1. BeCd4SSe4(11-20) (space group R3m), 8.2 Å thick film: r²SCAN+D3(BJ) conduction band minimum below the vacuum level 4.03 eV
2. α-TiCl3 (space group R-3), sheet, 2-layer-thick film: r²SCAN+rVV10 conduction band minimum below the vacuum level 5.26 eV